First-principles data

According to PBE+D3(BJ), trigonal SnSi4C3Ge2 (P3m1, #156) has a density of states within about 0.2 eV of the Fermi energy of 0.141 states/eV per atom.